First-principles data

According to optB88-vdW//r2SCAN+rVV10, triethylaluminium adsorbed on a full inhibitor layer of (dimethylamino)trimethylsilane (bound by SiMe3(NMe2) → SiC5H14N* + ½ H2; 2.0 per nm²) on clean W(110) surface (supercell area of 1.48 nm²) (remark: not checked against measurements) has a molecular adsorption energy (negative if bound) of -0.76 eV. According to HSE06 on r2SCAN+rVV10 geometries, vacancy-compensated Ga-doped Hf0.5Zr0.5O2 (monoclinic, P21/c) with 6.25% Ga on cation sites and 1.56% vacancies on O sites (polar-phase (001) in-plane lattice, ε∥ = -1%, this phase in its lowest-energy epitaxial orientation, single quasirandom Hf15Zr15Ga2O63 supercell) (remark: not checked against measurements) has a highest filled level relative to the polar Pca21 film's (aligned at the anions) of -0.09 eV and a lowest empty level relative to the polar Pca21 film's (aligned at the anions) of 0.11 eV. According to PBE0-D3(BJ)//ωB97X-D3(BJ), the gas-phase dissociation SiMe3(SMe) → SiMe3 + SMe (remark: not checked against measurements) has a bond dissociation energy at 0 K of 3.73 eV. At the B2GP-PLYP-D3(BJ)//ωB97X-D3(BJ) level, the Cl-loss channel forming PdCl⁻ in DEA to gaseous PdCl2 (remark: not checked against measurements) shows a thermochemical threshold energy at 0 K of -0.01 eV. According to hybrid DFT (HSE06), C on O's site in wurtzite ZnO (P63mc) (charge 0, spin 1, about C1 symmetry, nucleus: Zn with 3 O at 1.96 to 2.00 Å and 1 C at 2.01 Å, 2.01 Å from the atom with the most spin) (remark: the isotropic part lacks core polarization) has a principal ⁶⁷Zn hyperfine value (smallest in size) of 13.8 MHz, a principal ⁶⁷Zn hyperfine value (middle in size) of 14.9 MHz and a principal ⁶⁷Zn hyperfine value (largest in size) of 28.6 MHz. According to binary-encounter-Bethe (BEB) theory on Hartree-Fock orbitals with an ωB97M-V threshold, gaseous SiCl2(NCMe) (name: (acetonitrile)dichlorosilicon) (remark: not checked against measurements) has an electron-impact ionization rate coefficient (Maxwellian electrons, kT = 2 eV) of 6.9e-16 m³/s, an electron-impact ionization rate coefficient (Maxwellian electrons, kT = 3 eV) of 4.5e-15 m³/s, an electron-impact ionization rate coefficient (Maxwellian electrons, kT = 5 eV) of 2.5e-14 m³/s and an electron-impact ionization rate coefficient (Maxwellian electrons, kT = 10 eV) of 1.2e-13 m³/s. At the DFT-LDA level, Sc-doped wurtzite GaN with Sc on 25% of cation sites ((0001) growth plane, -3% biaxial strain, disorder represented by a single quasi-random Ga36Sc12N48 supercell) (remark: not checked against measurements) shows an electromechanical coupling kt² of 1.5 %. According to binary-encounter-Bethe (BEB) theory on Hartree-Fock orbitals with an ωB97M-V threshold, gaseous MgCl(NHtBu) (name: (tert-butylamido)chloromagnesium) (remark: not checked against measurements) has a total electron-impact ionization cross section at 70 eV of 18.5 Å², a total electron-impact ionization cross section at 100 eV of 17.9 Å², a total electron-impact ionization cross section at 200 eV of 14.0 Å², a total electron-impact ionization cross section at 500 eV of 8.10 Å² and a total electron-impact ionization cross section at 1000 eV of 4.88 Å². At the ωB97M-V//ωB97X-D3(BJ) level, gaseous ZrCl2(OiPr) (name: dichloro(isopropoxo)zirconium) shows a Zr 4d share of the orbital emptied by vertical ionization of 68 %, a Zr 5s share of the orbital emptied by vertical ionization of 26 %, a share of the orbital emptied by vertical ionization that lies outside the free atoms' occupied shells of 4 % and a root-mean-square radius of the orbital emptied by vertical ionization of 1.6 Å. According to ωB97X-D3(BJ), the reaction ZnCl2(g) + SiH4(g) → Zn(SiH3)Cl(g) + HCl(g) has a Zn-Cl distance (reacting bond in the first reactant) of 2.08 Å, a Zn-Cl Mayer bond order (reacting bond in the first reactant) of 1.10, a Hirshfeld charge on the Zn in the first reactant of 0.56 e, a H-Si distance (reacting bond in the second reactant) of 1.48 Å and a H-Si Mayer bond order (reacting bond in the second reactant) of 0.96. According to DFT (r2SCAN), an O atom (bonded to 1 In, 1 Ga and 1 Zn; 3.88 Å from the defect) at an O vacancy (charge 0; the missing O was bonded to 2 In and 1 Zn; nearest metals Zn at 1.6 Å, In at 1.9 Å, In at 1.9 Å, Ga at 3.3 Å and Zn at 3.6 Å) in a-InGaZnO4 model prepared by cooling at 3 K/ps (remark: such values missed their lab check; a learned potential made the glass) has a quadrupole coupling C_Q of ¹⁷O of 3.22 MHz and a field-gradient asymmetry η of 0.56. At the B3LYP-D4/C-PCM with no outer waters level, [Ni(CH2N5)(H2O)5]+ in water (octahedral, triplet, ligand bound by 1 ring N; ligand, in any protonation state: 5-aminotetrazolate) shows a O-H bond length of the most positive H of 0.971 Å, a zero-point energy of 468.7 kJ/mol and a coordination number of Ni of 6. According to r2SCAN-D4//ωB97X-D3(BJ), dissociative electron attachment to gas-phase TaOCl3 yielding O⁻ and TaCl3 (remark: not checked against measurements; a ground state's spin is unsure) has a thermochemical threshold energy at 0 K of 6.77 eV. At the RPBE//rev-vdW-DF2 level, Al(CH3)3(ads) on CH3-precovered Mo(110) with a CH3 areal density of 7.1 × 10^14 cm⁻² (A = 1.12 nm²) (remark: a rough estimate, and no saddle; the path's top lies elsewhere) shows an energy to press the molecule through the layer, relative to the gas of 2.08 eV. At the DFT (r2SCAN) level, Mg and Ta co-doped wurtzite AlN (16.7% and 8.33% of cation sites, respectively) ((0001) growth plane, -3% biaxial strain, disorder represented by a single quasi-random Al36Mg8Ta4N48 supercell) (remark: not checked against measurements) shows a longitudinal sound speed along c at open circuit of 9.56 km/s. According to HSE06 ΔSCF on r2SCAN+rVV10 geometries, a C atom (in CH3; bonded to 3 H, and to Al of the surface; one of 2 alike) of reacted InMe3 (split into CH3In (on N) and 2 × CH3 (on Al)) on clean (10-10)-oriented AlN surface (surface concentration Γ = 1.08 nm⁻²) (remark: not checked against measurements; other products may be lower) has a core-level C 1s binding-energy shift (relative to C bonded to 3 H and In in gaseous InMe3) of -1.20 eV.